First-principles data

Task: estimate the GGA-PBEsol result for In3GaP3Sb (space group #25).
Answer: unit-cell parameter a 4.174 Å, b-axis lattice constant 8.423 Å and c 5.901 Å

Q: What does MACE-MPA-0+D3(BJ) (machine-learned potential) give for VNbO5 (space group #12)?
A: The highest phonon frequency at q = 0 for the cell used in the calculation is 956.3 cm-1.

Task: estimate the HSE result for B2AsSb(11-20) (space group #160) (3.5 Å film).
Answer: E_vac − E_VBM 5.7 eV

Q: What does mBJ give for N substituting for O (4-fold site) in SnSiO4 (space group Cmmm) (25% N)?
A: The total spin moment m_s of the cell is 1 Bohr magnetons and the max. atomic spin moment m_s is 0.655 Bohr magnetons.

Task: estimate the LDA result for Cs2SiF6(110) (space group #225) (12.5 Å film).
Answer: E_vac − E_VBM 8.0 eV

Task: estimate the HSE result for HfTiS4(010) (space group #65) (12.6 Å film).
Answer: calculated E_g^dir 0.561 eV

Q: What does GGA-PBEsol give for substitutional B on the C site in Zr2AlC MAX phase (1 in 8)?
A: The density of states N(E) averaged over approximately E_F ± 0.4 eV is 0.451 states/eV per atom.

Task: estimate the PW91 result for the (001) surface of Fe2Co3 (space group I4/mmm) (7.1 Å film).
Answer: WF 3.7 eV